First-principles data

Compound & Theory & Relative energy (starting structure = 0) [eV] \\
\hline
Si: silicon with 1 In and 2 Si added, in charge state +2, structure 469f5a & PBEsol & 2.38 \\